DFT results

Compound & Symmetry & Case & Theory & Result \\
\hline
Sb & No. 221 & under 0.5 GPa pressure & PBE & electronic DOS in a window of about ±0.2 eV centered on the Fermi energy 0.497 states/eV per atom; average v_F 15.65 10⁵ m/s \\
MoV3Se8 & C2/m & -2.4% biaxial strain in the (001) plane, other dimensions held & LDA & electronic DOS in a window of about ±0.4 eV centered on the Fermi energy 0.723 states/eV per atom; spin polarization near the Fermi level 1.62 %; maximum local spin moment 0.728 μ_B \\